W2C (space group P-31m), vanadium diffusing by the vacancy mechanism, substitutional on the W site, paired with V_W / r2SCAN meta-GGA / Bader charge on V in the most stable configuration 1.23 e / magnetic moment of V in the lowest-energy state 0 Bohr magnetons / ground-state relaxation volume -6.5 Å3 / shortest V-C distance in the lowest-energy state 2.05 angstrom
V atom inserted into amorphous Ta2N, largest-void insertion with ionic relaxation, mean of the per-site values / r2SCAN meta-GGA (remark: a learned potential made the glass) / electrons lost by V at the lowest-barrier hop's transition state (Bader analysis) 0.81 e / Bader volume of V at the transition state of the easiest hop 11.2 Å3 / V magnetic moment at the saddle point of the easiest hop 0.3 Bohr magnetons / distance between V and the closest neighboring atom at the saddle point of the lowest-barrier jump 1.94 angstrom
V adatom on free-standing 1H-MoSe2 monolayer with a Mo monovacancy, at the site where it adsorbs / r2SCAN+rVV10 / q_Bader(V) 1.18 e / Hirshfeld magnetic moment of V 2.47 Bohr magnetons / total magnetic moment 1 Bohr magnetons / nearest-neighbor V–Se distance 2.34 angstrom
silanol-terminated SiO2 (α-cristobalite, (101) face) with 4.9 single ≡Si–OH sites per nm², V atom (in ClH2NOV; bonded to O, N and Cl, and to O of the surface) of the adsorbed product of the step O-VOCl2* + NH3 → O-VOCl(NH2)* + HCl (earlier: VOCl3 binds at O-H and loses Cl as HCl), adsorbed at an areal density of 0.61/nm² / r2SCAN on r2SCAN+rVV10 geometries (remark: the product may have lower forms; less sure, as electrons probably drifted into a level that the hole pulls down) / Bader charge on V in the core-hole state, including the charge of the hole 1.78 e / adsorbate's uptake of Bader electrons in response to core ionisation (overstates the charge transfer) 0.42